| Compound | Case | Functional | Remark | Result |
|---|---|---|---|---|
| α-cristobalite SiO$_2$(101) surface with a coverage of 4.9 F/nm² | etch step (*O)3SiF + ClF3(g) → (*O)2SiF2 + *OClF2 (ClF3 breaking the Si-O back bond), periodic slab with a lateral area of 1.63 nm² | HSE06-D3(BJ)//r2SCAN+rVV10 with a ωB97M-V cluster correction | r2SCAN+rVV10 missed its lab check on barriers; a lower path may exist | forward barrier from the adsorbed state 1.03 eV; relative TS energy (separated reactants = 0) 0.80 eV; overall reaction barrier, taken as the greatest climb from any state to one after it 1.03 eV |
| H-covered Si(001)-2×1, strained by −3.0% in its plane | reaction Si3H8(g) + H* → SiH3* + Si2H6(g) (exchange with a surface group; the molecule's Si atom gives one of its own H atoms to the leaving group, and takes the surface's) at a surface Si atom, 2.22 nm² cell | r2SCAN+rVV10 | not checked against measurements; a higher saddle may lie on the way; a lower path may exist | E$_a$ (relative to the adsorbed state) 1.92 eV; saddle-point energy relative to the separated reactants 1.54 eV; activation energy of the reverse reaction starting from the adsorbed products 2.04 eV; overall reaction barrier, maximum energy rise from any state to a subsequent state, including product desorption 1.92 eV |